Q: What does DFT-LDA give for YPtMn (Pmma) (remark: not the ground state)?
A: The net spin moment is 0.4 μB per atom.

Task: estimate the HSE06 hybrid DFT result for Hf2TiVO8 (C2/m).
Answer: net spin moment 0.1 μB per atom

Task: estimate the rev-vdW-DF2 result for VZrS₂Se₂ (P3̄m1) (under 3 GPa pressure).
Answer: net spin moment 0.1 μB per atom

Q: What does r2SCAN meta-GGA give for Ti₃Pd₂PtIn₃ (P6̄2m) (+3.6% [0001] uniaxial strain)?
A: The net spin moment is 0.2 μB per atom.

Task: estimate the optB86b-vdW result for Ru₅Co₇ (P3m1).
Answer: net spin moment 0.8 μB per atom

Experiment gives Co2B (I4/mcm) a saturation moment per atom of 0.507 μB (Al2Cu type, bulk magnetic measurements).
Task: estimate the OFR2 result for Co2B (I4/mcm).
Answer: net spin moment 0.8 μB per atom

Q: What does DFT-LDA give for TaTiCoIn (P4mm)?
A: The net spin moment is 0.0 μB per atom.

Q: What does r2SCAN meta-GGA give for Co₂Pt₂Rh₃ (R3m)?
A: The net spin moment is 0.8 μB per atom.

Task: estimate the r2SCAN meta-GGA result for BaCuSO6 (P312).
Answer: net spin moment 0.1 μB per atom

Task: estimate the mTASK result for V₃Se₄Te₂ (P6̄m2).
Answer: net spin moment 0.4 μB per atom

Task: estimate the rSCAN result for SrBiFeNbO₆ (R3).
Answer: net spin moment 0.4 μB per atom

Task: estimate the PBEsol+SOC result for Ti₄CoAu (P4/mmm).
Answer: net spin moment 0.1 μB per atom

Task: estimate the AM05 result for FePtPdNi (Pmm2).
Answer: net spin moment 1.1 μB per atom

Q: What does MS2 give for Ti₂Pt₆B (Fm3̄m)?
A: The net spin moment is 0.3 μB per atom.

Task: estimate the r2SCAN meta-GGA result for FeSi-type chromium monogermanide (under 6 GPa pressure).
Answer: net spin moment 0.9 μB per atom

Q: What does HSE06 hybrid DFT give for NbCrPt₁₄ (P1̄)?
A: The net spin moment is 0.1 μB per atom.